- CdPbSe2 (100) surface (space group Pmn21), film 8.1 angstroms in thickness: PBE+D3(BJ) (remark: doubtful: it includes the strain energy of another functional's geometry) surface energy 0.5 J/m²
- Cu3Au-type Ni3Pt: DFT-PBE density of states within about 0.4 eV of the Fermi level 1.491 states/eV per atom, spin polarisation near the Fermi level -50.22 %, largest spin moment on one atom 0.685 μB